DFT (PBEsol) run on BaCoO₂ (Cmme) finished: density of states within about 0.4 eV of the Fermi level = 0.803 states/eV per atom, largest spin moment on one atom = 2.001 μB